Formula  Case  Method  Distance between the Cu-Mo neighbours that the load stretches most (at 0% strain) [Å]  Radius of the largest empty sphere between nuclei at 0% strain [Å]
Mo substituting for Cu at the Σ5 (210)[001] symmetric tilt grain boundary in fcc Cu  one Mo atom per 0.14 nm² of boundary, pulled along its normal at 0 K with the lateral lattice held, 30-site bicrystal 3.6 Å across at its narrowest with boundaries 12 Å apart, strain counted from the clean bicrystal's length  DFT-r2SCAN  2.73  2.0